DFT results

HfO2(001) slab (Pbca, #61), slab thickness = 15.1 Å; GGA-PBEsol; surface energy: 1.8 J/m²
ZrTiSi2 (Pmn21), (100) surface, 7.4 Å film; PET-OMAD-S (machine-learned potential); surface energy: 2.0 J/m²
NaSrP (P-62m), (10-10) surface, 13.3 Å film; SevenNet-0 (machine-learned potential); surface energy: 0.5 J/m²
TaWN2 (Imm2), (100) surface, 7.3 Å film; GGA-PBE; surface energy: 2.3 J/m²
Ge3C (P63mc), (11-20) surface, 5.5 Å film; GGA-PBEsol (remark: doubtful: it includes the strain energy of another functional's geometry); surface energy: 0.8 J/m²
C40 TaSi2(0001) slab (P6222, #180), slab thickness = 11.0 Å; GGA-PBE; surface energy: 2.4 J/m²
ordered HfTa0.5Nb0.5C2(010) slab (C2/m, #12), slab thickness = 6.4 Å; GGA-PBE; surface energy: 3.4 J/m²
SnGeSb2Te5(010) slab (Cm, #8), slab thickness = 6.2 Å; r²SCAN; surface energy: 0.1 J/m²
HfZrO4 (Pmmn), (010) surface, 7.1 Å film; GGA-PBEsol; surface energy: 1.1 J/m²
MoSi3C4(11-20) slab (P3m1, #156), slab thickness = 7.7 Å; PET-OMat-S (machine-learned potential); surface energy: 2.2 J/m²
Au2Ni3Sn2(001) slab (C2/m, #12), slab thickness = 10.0 Å; GGA-PBE; surface energy: 1.0 J/m²
ZrSi2 (Fddd), (001) surface, 4.5 Å film; GGA-PBEsol; surface energy: 1.8 J/m²
NiAl2(001) slab (Immm, #71), slab thickness = 4.0 Å; PW91 (remark: doubtful: it includes the strain energy of another functional's geometry); surface energy: 1.5 J/m²
WVO4 (Cmmm), (010) surface, 10.3 Å film; PET-OMat-S (machine-learned potential); surface energy: 0.9 J/m²
In(10-10) slab (P63/mmc, #194), slab thickness = 11.6 Å; GGA-PBEsol; surface energy: 0.4 J/m² [measured: In (I4/mmm): mean surface energy = 0.63 J/m² (generally measured just below the melting point)]
ordered Ga0.25Al0.75Sb(11-20) slab (R3m, #160), slab thickness = 8.8 Å; GGA-PBE; surface energy: 0.5 J/m²
CsLiCrO4 (F-43m), (110) surface, 8.7 Å film; GGA-PBE (remark: doubtful); surface energy: 0.3 J/m²
ordered In0.75Ga0.25N(010) slab (Cm, #8), slab thickness = 5.2 Å; r²SCAN (remark: doubtful: it includes the strain energy of another functional's geometry); surface energy: 1.5 J/m²
ScTaFeCo(110) slab (P4mm, #99), slab thickness = 4.3 Å; r²SCAN (remark: doubtful: it includes the strain energy of another functional's geometry); surface energy: 2.1 J/m²
CdAs(001) slab (Pbca, #61), slab thickness = 12.3 Å; r²SCAN (remark: doubtful: it includes the strain energy of another functional's geometry); surface energy: 0.5 J/m²
In2PSb (R3m), (11-20) surface, 8.9 Å film; PET-OMAD-S (machine-learned potential); surface energy: 0.4 J/m²
TiMo2S4(010) slab (C2/m, #12), slab thickness = 4.7 Å; PET-OMAD-S (machine-learned potential); surface energy: 1.2 J/m²
PtPb4(101) slab (P4/nbm, #125), slab thickness = 6.7 Å; PET-MAD-S 1.6 (machine-learned potential); surface energy: 0.4 J/m²
PbSnSSe(11-20) slab (R3m, #160), slab thickness = 12.8 Å; DFT-LDA (remark: doubtful: it includes the strain energy of another functional's geometry); surface energy: 0.5 J/m²
ordered PdGe0.5Si0.5(100) slab (Pmn21, #31), slab thickness = 6.9 Å; rev-vdW-DF2 (remark: doubtful: it includes the strain energy of another functional's geometry); surface energy: 1.4 J/m²
IrPtGe2(100) slab (Pmn21, #31), slab thickness = 7.3 Å; DFT-LDA; surface energy: 1.9 J/m²
galena (PbS), (110)-oriented surface, slab thickness = 4.2 Å; GGA-PBE; surface energy: 0.2 J/m²
Pd5PtGe3(010) slab (Amm2, #38), slab thickness = 17.3 Å; GGA-PBE (remark: doubtful: it includes the strain energy of another functional's geometry); surface energy: 1.3 J/m²
ordered Ga0.5Al0.5P0.5Sb0.5(11-20) slab (P3m1, #156), slab thickness = 8.2 Å; GGA-PBE; surface energy: 0.4 J/m²
PdNi(10-10) slab (R-3m, #166), slab thickness = 4.6 Å; vdW-DF2 (remark: doubtful: it includes the strain energy of another functional's geometry); surface energy: 1.2 J/m²
ordered Ge0.5Si0.5O2(110) slab (C2221, #20), slab thickness = 5.1 Å; vdW-DF-cx (remark: doubtful: it includes the strain energy of another functional's geometry); surface energy: 0.6 J/m²
Ca2Si (Fm-3m), (111) surface, 8.3 Å film; r²SCAN+D3(BJ) (remark: doubtful: it includes the strain energy of another functional's geometry); surface energy: 0.6 J/m²